DFT results

Crystal & Space group & Method & net magnetic moment μ [μ_B/atom] \\
\hline
triclinic Mo2O3(PO4)2 & P-1, triclinic & r2SCAN+U & 0.00 \\
monoclinic Ba2Cr(BO3)2 & C2/m, monoclinic & r2SCAN+U & 0.00 \\
tetragonal CaY3Au6 & P4/mmm, tetragonal & DFT-r2SCAN & 0.00 \\
orthorhombic Pt5Sn & Cmmm, orthorhombic & DFT-PBE & 0.00 \\
tetragonal K3CoO2 & P4_2/mnm, tetragonal & r2SCAN+U & 0.00 \\
tetragonal Na2Fe2OSe2 & I4/mmm, tetragonal & DFT-r2SCAN & 0.00 \\
tetragonal NaCuTe & P4/nmm, tetragonal & DFT-HSE06 & 0.00 \\
rhombohedral LiLa2MnO6 & R-3, rhombohedral & r2SCAN+U & 0.20 \\
MgMn(CO3)2 & R32 & r2SCAN+U & 0.00 \\
trigonal tantalum(IV) sulfide (TaS2) & P-3m1, trigonal & DFT-PBE & 0.00 \\
rhombohedral tricalcium tungstate (Ca3WO6) & R-3, rhombohedral & r2SCAN+U & 0.00 \\
trigonal Ba2CoPtO6 & P-3m1, trigonal & r2SCAN+U & 0.00 \\